Simulation summary

## Cr-doped wurtzite AlN with Cr on 8.33% of cation sites, stress-free, one quasi-random Al44Cr4N48 cell, lowest unconstrained path found for polarization reversal in 48 formula units
LDA results
remark: not checked against measurements
polarization switching barrier: 86.9 meV per formula unit

## bare Ta(110) surface, ordered monolayer of the phosphonic acid C6H7O3P (R-PO(OH)2 → RPO3H* + ½ H2, R = phenyl), 3.72 molecules per nm², 2 per cell
rev-vdW-DF2 results
remark: not checked against measurements
per-molecule reaction energy ΔE_r (from the uncoated surface and gaseous reactant, ΔE_r < 0 favorable): -3.34 eV
SAM formation energy per area vs the unfunctionalized surface and gas-phase precursor (favorable when negative): -12.5 eV/nm²
work function of the bare surface: 4.98 eV

## p(2×2) asymmetric-dimer phase of bare Si(100), band of the umbrella of CH3 bonded to N (4 modes per cell) at the reacting site after the step Hf(NEtMe)4 → Hf(NEtMe)3* + NEtMe*, 1.2 nm² cell
rev-vdW-DF2 results
remark: the product may have lower forms
intensity-weighted centroid of the harmonic frequencies: 1374 cm-1

## Ru(C2H4)Cl(CO)3 adsorbed on the Ru(0001) surface
r²SCAN+rVV10//rev-vdW-DF2 results
remark: the same calculation in rev-vdW-DF2 missed its lab check; a ligand is bound by another atom than usual; some starts fell apart, so it may be short-lived
formation energy w.r.t. Ru(s) + CH4(g) + H2O(g) + HCl(g) + H2(g): 3.82 eV

## non-crystalline Si3N4 with 4.3 surface NH2 and 4.3 surface NH per square nanometer, reaction N-H* + MoO2Cl2 → N-MoO2Cl* + HCl at a full inhibitor layer of benzotriazole (bound by benzotriazole + NH2* → C6H4N3* + NH3; 3.4 per nm²), less one molecule per cell,, 1.16 nm² cell
r²SCAN+rVV10 results
remark: one patch of a glass that a learned potential made; the slab has a lower form
reacting Mo-N distance at the transition state: 1.92 Å
reacting N-H distance at the transition state: 1.80 Å
reacting Mo-Cl distance at the transition state: 3.89 Å
reacting H-Cl distance at the transition state: 1.32 Å

## amorphous phase of In-Ga-Zn-O with 3:1:2 cation stoichiometry, In atom (bonded to 5 O; 2.60 Å from the defect) at interstitial H (charge +1; as a hydroxyl; nearest metals Zn at 2.2 Å, Ga at 2.5 Å, In at 2.6 Å, In at 2.9 Å and In at 2.9 Å)
HSE06 on r²SCAN geometries results
remark: such values missed their lab check, which had only other elements; a learned potential made the glass; the sign means little, as η is near 1
¹¹⁵In C_Q: 178 MHz

## dissociation of adsorbed MoO2Cl2 into adsorbed MoO2Cl and Cl on H-precovered Mo(110) (5.3 H atoms per nm²), 1.12 nm² cell
harmonic transition-state theory on r²SCAN+rVV10//rev-vdW-DF2 results
remark: the same calculation in rev-vdW-DF2 missed its lab check on clean surfaces' barriers; it may split as it lands; may be too fast, as any rise to the separated fragments isn't counted
decadic logarithm of the forward rate coefficient in s⁻¹ at 200 °C: 8.3
decadic logarithm of the forward rate coefficient in s⁻¹ at 300 °C: 9.1
decadic logarithm of the forward rate coefficient in s⁻¹ at 400 °C: 9.7

## loss of iodine to the surface, cyclo[C(CH2CH3)(SiI3)CHCHCHCH]* → cyclo[C(CH2CH3)(SiI2)CHCHCHCH]* + I*, on Ru/Si-terminated CsCl-type RuSi(110)
optB88-vdW//rev-vdW-DF2 results
remark: the same calculation in rev-vdW-DF2 missed its lab check
forward barrier E_a,fwd, referenced to the adsorbed reactant: 0.37 eV
transition-state energy referenced to the vapour-phase reactant: -1.10 eV

## Si0.5Ge0.5(100)-(2×1), with one H on each dimer atom versus amorphous SiO2 with 4.1 OH per nm², initial uptake of Ge2H6 with no inhibitor, precursor at 10 Pa
transition-state theory on rev-vdW-DF2//r²SCAN+rVV10 (no better than guessing on published processes) results
remark: this method missed its lab check on sticking probabilities; first steps on ideal surfaces, not a film's selectivity; one patch of a glass that a learned potential made; the slab has a lower form; this approach missed its lab check on selectivity
log10 of the uptake rate on H-terminated SiGe over that on SiO2 (400 °C): -1.6
log10 of the uptake rate on H-terminated SiGe over that on SiO2 (500 °C): -1.3
log10 of the uptake rate on H-terminated SiGe over that on SiO2 (600 °C): -1.0

## YAl3N4 in Cm, chromium substituting for yttrium, an ordered alloy
DD-RSH-CAM results
remark: less sure for a partly filled d or f shell; this method missed its lab check
(+1/0) defect level above the top of the valence band: 2.17 eV
(+1/0) defect level below the bottom of the conduction band: 2.10 eV
(0/−1) defect level above the top of the valence band: 3.49 eV
(0/−1) defect level below the bottom of the conduction band: 0.78 eV

## gas-phase dissociative electron attachment e⁻ + MgMeCl → MgCl + CH3⁻
PBE0-D3(BJ)//ωB97X-D3(BJ) results
remark: not checked against measurements
thermodynamic threshold (T = 0 K): 2.66 eV

## O⁺ + Ge + 2e⁻ channel in the electron ionization of gas-phase GeO
B2GP-PLYP-D3(BJ)//ωB97X-D3(BJ) results
remark: not checked against measurements; an atom's spin-orbit lowering may be too small
thermodynamic threshold (T = 0 K): 20.44 eV